DFT results

Compound & Case & Method & Remark & Result \\
\hline
aqueous cleavage of the Si-O bond of Si-OH at a corner of the cage Si4O6, whose other corners bear H (a cluster model of SiO2) by H3PO4 & extra explicit waters: 3, etchant: 1 M, mechanism: associative, path: alternative to the lowest found & PBE0-D3(BJ)/SMD//B3LYP-D4 & this method missed its lab check & overall free-energy barrier ΔG‡ (25 °C, largest climb from the reactants or any earlier minimum) 51.0 kJ mol⁻¹ \\
aqueous-phase acidic hydrolysis of the silicon–nitrogen bond by H$_3$O⁺ in silicon nitride modeled as the Si(NHSiH$_3$)$_2$(NH$_2$)-NHSiH$_3$ cluster & associative attack at 1 molar etchant, with 3 more water molecules included explicitly & LC-ωPBE-D3(BJ)/SMD//B3LYP-D4 & this method missed its lab check; ωB97M-V's Si-N barriers are far below those from measured etch rates & overall free-energy barrier ΔG‡ (25 °C, largest climb from the reactants or any earlier minimum) 30.6 kJ mol⁻¹; log10 of the per-bond transition state theory rate in s⁻¹ at 25 °C in 1 M etchant 7.4 \\
Si-N bond scission by aqueous NH$_3$ in Si(NHSiH$_3$)$_2$(OH)-NHSiH$_3$ (a model cluster for Si3N4) & associative attack at 1 molar etchant, with 3 more water molecules included explicitly & r2SCAN-D4/SMD//B3LYP-D4 & this method missed its lab check; ωB97M-V's Si-N barriers are far below those from measured etch rates & overall free-energy barrier ΔG‡ (25 °C, largest climb from the reactants or any earlier minimum) 87.5 kJ mol⁻¹; log10 of the per-bond transition state theory rate in s⁻¹ at 25 °C in 1 M etchant -2.5 \\
splitting of Si(OH)$_2$F-OSiH$_3$ (model cluster for SiO$_2$) at its Si–O bond by the HF$_2$⁻ anion together with the NH$_4$⁺ cation in aqueous medium & 3 additional explicit water molecules, 1 M preassociated etchant, associative pathway & LC-ωPBE-D3(BJ)/SMD//B3LYP-D4 & this method missed its lab check & overall free-energy barrier ΔG‡ (25 °C, largest climb from the reactants or any earlier minimum) 47.4 kJ mol⁻¹; log10 of the Eyring rate constant per bond (s⁻¹) at 25 °C and 1 M preassociated etchant 4.5 \\
cleavage of the Si-N bond in Si(NH$_2$)F$_2$-NH$_2$ (a Si3N4 model cluster) by aqueous F⁻ & associative attack at 1 molar etchant, with 3 more water molecules included explicitly & DLPNO-CCSD(T)/CBS//B3LYP-D4 plus ωB97M-V/SMD solvation & this method missed its lab check; ωB97M-V's Si-N barriers are far below those from measured etch rates & overall free-energy barrier ΔG‡ (25 °C, largest climb from the reactants or any earlier minimum) 61.5 kJ mol⁻¹; log10 of the per-bond transition state theory rate in s⁻¹ at 25 °C in 1 M etchant 2.0 \\
aqueous cleavage of the Ge-O bond of GeH2(GeH3)-OH (a cluster model of germanium) by H2O2 (keeping its O-O bond) & associative attack at 1 molar etchant, with 3 more water molecules included explicitly & r2SCAN-D4/SMD//B3LYP-D4 & this method missed its lab check & overall free-energy barrier ΔG‡ (25 °C, largest climb from the reactants or any earlier minimum) 78.5 kJ mol⁻¹; log10 of the per-bond transition state theory rate in s⁻¹ at 25 °C in 1 M etchant -1.0 \\
the aqueous cleavage of the Ge-Ge bond of GeH2(GeH3)-GeH3 (a cluster model of germanium) by NH3 & 3 further explicit waters, etchant at 1 mol/L, direct path with no adduct & r2SCAN-D4/SMD//B3LYP-D4 & this method missed its lab check; ωB97M-V's barriers for Ge and SiGe are far above those from measured etch rates & overall free-energy barrier ΔG‡ (25 °C, largest climb from the reactants or any earlier minimum) 147.7 kJ mol⁻¹; log10 of the per-bond transition state theory rate in s⁻¹ at 25 °C in 1 M etchant -13.1 \\
the aqueous cleavage of the Si-N bond of SiF3-NH2 (a cluster model of silicon nitride) by HF & 3 further explicit waters, etchant at 1 mol/L, associative path & ωB97M-V/SMD//B3LYP-D4 & this method missed its lab check; ωB97M-V's Si-N barriers are far below those from measured etch rates & overall free-energy barrier ΔG‡ (25 °C, largest climb from the reactants or any earlier minimum) 73.0 kJ mol⁻¹; log10 of the per-bond transition state theory rate in s⁻¹ at 25 °C in 1 M etchant 0.0 \\
Si–O bond cleavage in the silicon oxynitride cluster model Si(OSiH$_3$)$_2$(NH$_2$)-OSiH$_3$ by HF$_2$⁻ in aqueous solution & associative attack at 1 molar etchant, with 3 more water molecules included explicitly & PBE0-D3(BJ)/SMD//B3LYP-D4 & this method missed its lab check; probably overstates the barrier, as another protonated group would leave first & overall free-energy barrier ΔG‡ (25 °C, largest climb from the reactants or any earlier minimum) 66.1 kJ mol⁻¹; log10 of the per-bond transition state theory rate in s⁻¹ at 25 °C in 1 M etchant 1.2 \\
H$_2$O$_2$-mediated cleavage of the Hf–N bond in aqueous solution (O–O bond preserved, oxidised hafnium nitride surface modelled as a Hf(OH)$_3$-NH$_2$ cluster) & 3 extra explicit H2O, [etchant] = 1 M, incoming ligand coordinates to the metal first & PBE0-D3(BJ)/SMD//B3LYP-D4 & this method missed its lab check; the metal has fewer neighbors than in many solids, so may react far more easily than its film; the metal may hold too few waters; ωB97M-V's barriers on metals are below measured ones & overall free-energy barrier ΔG‡ (25 °C, largest climb from the reactants or any earlier minimum) 47.6 kJ mol⁻¹; log10 of the per-bond transition state theory rate in s⁻¹ at 25 °C in 1 M etchant 4.5 \\
hydrolytic scission of the Si–N linkage of Si(NH$_2$)$_3$-N(SiH$_3$)$_2$, a molecular model of silicon nitride, facilitated by 1,2-diaminoethane in aqueous medium & extra explicit waters: 3, etchant: 1 M, mechanism: associative, path: alternative to the lowest found & ωB97M-V/C-PCM//B3LYP-D4 & this method missed its lab check; ωB97M-V's Si-N barriers are far below those from measured etch rates & overall free-energy barrier ΔG‡ (25 °C, largest climb from the reactants or any earlier minimum) 91.5 kJ mol⁻¹ \\
aqueous Si-O scission with H$_3$PO$_4$ as the etching species (SiF$_3$-OSi(OH)$_2$F cluster for SiO$_2$) & associative attack at 1 molar etchant, with 3 more water molecules included explicitly & LC-ωPBE-D3(BJ)/SMD//B3LYP-D4 & this method missed its lab check & overall free-energy barrier ΔG‡ (25 °C, largest climb from the reactants or any earlier minimum) 39.2 kJ mol⁻¹; log10 of the per-bond transition state theory rate in s⁻¹ at 25 °C in 1 M etchant 5.9 \\
aqueous cleavage of the Si-O bond of Si(OH)2-O in the ring Si(OH)2O(SiH2O)3 (a cluster model of SiO2) by water (helped by H3PO4) & associative attack at 1 molar etchant, with 3 more water molecules included explicitly & PBE0-D3(BJ)/SMD//B3LYP-D4 & this method missed its lab check & overall free-energy barrier ΔG‡ (25 °C, largest climb from the reactants or any earlier minimum) 94.5 kJ mol⁻¹; log10 of the per-bond transition state theory rate in s⁻¹ at 25 °C in 1 M etchant -3.8 \\
aqueous oxidation of the Si-Si bond of SiH2-SiH2 in the ring SiH2(SiH2)5 (a cluster model of amorphous silicon) by HO2⁻ & 3 additional explicit water molecules, 1 M etchant, stepwise oxidation, alternative to the lowest pathway found & ωB97M-V/C-PCM//B3LYP-D4 & this method missed its lab check & overall free-energy barrier ΔG‡ (25 °C, largest climb from the reactants or any earlier minimum) 53.8 kJ mol⁻¹ \\
In–As bond cleavage in In(OH)$_2$(H$_2$O)-AsH$_2$ (a cluster model of InAs) by OH⁻ in aqueous solution & 3 further explicit waters, etchant at 1 mol/L, an alternative to the lowest path found, hydrolysis & DLPNO-CCSD(T)/CBS//B3LYP-D4 plus ωB97M-V/SMD solvation & this method missed its lab check; the metal has fewer neighbors than in many solids, so may react far more easily than its film; the metal may hold too few waters; ωB97M-V's barriers on metals are below measured ones & overall free-energy barrier ΔG‡ (25 °C, largest climb from the reactants or any earlier minimum) 114.8 kJ mol⁻¹ \\
wet-etch reaction in which aqueous F⁻ breaks the Si-H bond of a SiH$_2$(GeH$_3$)-H cluster modeling SiGe & associative attack at 1 molar etchant, with 3 more water molecules included explicitly & r2SCAN-D4/SMD//B3LYP-D4 & this method missed its lab check & overall free-energy barrier ΔG‡ (25 °C, largest climb from the reactants or any earlier minimum) 98.6 kJ mol⁻¹; log10 of the per-bond transition state theory rate in s⁻¹ at 25 °C in 1 M etchant -4.5 \\